Calculated properties

[HSE06 on r2SCAN geometries] amorphous In-Ga-Zn oxide (In:Ga:Zn = 1:1:4), In atom (neighbours O at 2.15, 2.18, 2.19, 2.26 and 2.43 Å; H at 1.77 Å; nearest metal Zn at 3.10 Å; 1.77 Å from the defect) at interstitial H (charge -1; as H on metal; nearest metals In at 1.8 Å, Ga at 2.4 Å, Zn at 2.6 Å, Zn at 2.7 Å and Ga at 3.3 Å) (remark: such values missed their lab check, which had only other elements; a learned potential made the glass; usually not the lowest form at this charge): QCC C_Q for In-115 = -346 MHz, quadrupolar asymmetry = 0.58
[LAK on r2SCAN geometries] melt-quenched amorphous InGaZnO4 (quench rate 270 K/ps), In atom (bonded to 5 O and 1 H; to 5 O without the defect; 2.34 Å from the defect) at interstitial H (charge -1; as H on metal; nearest metals Ga at 1.7 Å, In at 2.3 Å, Ga at 2.5 Å, Ga at 2.6 Å and Zn at 3.1 Å) (remark: such values missed their lab check, which had only other elements; a learned potential made the glass; usually not the lowest form at this charge): QCC C_Q for In-115 = -114 MHz
[LAK on r2SCAN geometries] a-In–Ga–Zn–O with cation ratio In:Ga:Zn = 1:4:1, In atom (neighbours O at 2.03, 2.09, 2.13, 2.19 and 2.30 Å; nearest metal Ga at 2.83 Å; 2.17 Å from the defect) at an O vacancy (charge +2; the missing O was bonded to 1 In and 2 Ga; nearest metals In at 2.2 Å, Ga at 2.7 Å, Ga at 2.8 Å, In at 3.3 Å and Ga at 3.5 Å) (remark: such values missed their lab check, which had only other elements; a learned potential made the glass): QCC C_Q for In-115 = -303 MHz, quadrupolar asymmetry = 0.60
[r2SCAN meta-GGA] a-In–Ga–Zn–O with cation ratio In:Ga:Zn = 2:1:1, In atom (bonded to 5 O at 2.04 to 2.21 Å), defect-free, melt-quenched sample 4 (remark: such values missed their lab check, which had only other elements; a learned potential made the glass): QCC C_Q for In-115 = 243 MHz, quadrupolar asymmetry = 0.81
[r2SCAN meta-GGA] a-In–Ga–Zn–O with cation ratio In:Ga:Zn = 4:1:1, In atom (with a share of the trapped electrons; neighbours O at 2.09, 2.09 and 2.11 Å; nearest metal Ga at 2.61 Å; 2.21 Å from the defect) at an O vacancy holding one H (charge -1; as H on metal; the missing O was bonded to 3 In and 1 Ga; nearest metals In at 2.2 Å, In at 2.2 Å, Ga at 2.6 Å, In at 2.9 Å and In at 3.0 Å) (remark: such values missed their lab check, which had only other elements; a learned potential made the glass; metals trap two of the electrons, and in HSE06 such forms are almost never as stable as charge +1; includes a lasting rearrangement of the glass): QCC C_Q for In-115 = 171 MHz, quadrupolar asymmetry = 0.59
[HSE06 on r2SCAN geometries] amorphous form of In2O3, In atom (bonded to 6 O at 2.03 to 2.26 Å), defect-free, melt-quenched sample 1 (remark: such values missed their lab check, which had only other elements; a learned potential made the glass; the sign means little, as η is near 1): QCC C_Q for In-115 = 193 MHz
[LAK on r2SCAN geometries] a-In–Ga–Zn–O with cation ratio In:Ga:Zn = 10:1:1, In atom (bonded to 6 O; 2.72 Å from the defect) at interstitial H (charge -1; as a hydroxyl; nearest metals In at 2.6 Å, Zn at 2.6 Å, In at 2.7 Å, In at 2.8 Å and Zn at 2.9 Å) (remark: such values missed their lab check, which had only other elements; a learned potential made the glass; it may ionize in a larger cell; metals trap two of the electrons, and in HSE06 such forms are almost never as stable as charge +1): QCC C_Q for In-115 = 179 MHz
[LAK on r2SCAN geometries] In-Ga-O in the amorphous phase (In:Ga at. ratio 2:1), In atom (with a share of the trapped electrons; neighbours O at 2.18, 2.18, 2.18 and 2.21 Å; nearest metal In at 2.82 Å; 1.88 Å from the defect) at an O vacancy holding one H (charge -1; as H on metal; the missing O was bonded to 2 In and 1 Ga; nearest metals In at 1.4 Å, In at 1.9 Å, Ga at 2.2 Å, In at 3.4 Å and In at 3.4 Å) (remark: such values missed their lab check, which had only other elements; a learned potential made the glass; metals trap two of the electrons, and in HSE06 such forms are almost never as stable as charge +1): QCC C_Q for In-115 = 285 MHz, quadrupolar asymmetry = 0.76
[LAK on r2SCAN geometries] In-Ga-O in the amorphous phase (In:Ga at. ratio 1:2), In atom (bonded to 5 O at 2.07 to 2.25 Å), defect-free, melt-quenched sample 2 (remark: such values missed their lab check, which had only other elements; a learned potential made the glass): QCC C_Q for In-115 = -261 MHz
[HSE06 on r2SCAN geometries] amorphous In-Ga oxide (In:Ga = 3:1), In atom (bonded to 4 O; to 5 O without the defect; 2.47 Å from the defect) at an O vacancy (charge +2; the missing O was bonded to 2 In and 1 Ga; nearest metals In at 2.5 Å, In at 2.6 Å, Ga at 2.9 Å, Ga at 3.1 Å and In at 3.5 Å) (remark: such values missed their lab check, which had only other elements; a learned potential made the glass): QCC C_Q for In-115 = -284 MHz
[r2SCAN meta-GGA] amorphous In-Ga-Zn oxide (In:Ga:Zn = 3:1:1), In atom (bonded to 5 O at 2.07 to 2.22 Å), defect-free, quenched sample 3 (remark: such values missed their lab check, which had only other elements; a learned potential made the glass): QCC C_Q for In-115 = -163 MHz, quadrupolar asymmetry = 0.61
[r2SCAN meta-GGA] a-In–Ga–Zn–O with cation ratio In:Ga:Zn = 5:1:3, In atom (bonded to 5 O and 1 H; to 5 O without the defect; 2.29 Å from the defect) at interstitial H (charge -1; as H on metal; nearest metals In at 1.8 Å, In at 2.3 Å, In at 2.4 Å, Zn at 2.7 Å and In at 3.4 Å) (remark: such values missed their lab check, which had only other elements; a learned potential made the glass; usually not the lowest form at this charge; includes a lasting rearrangement of the glass): QCC C_Q for In-115 = 221 MHz, quadrupolar asymmetry = 0.32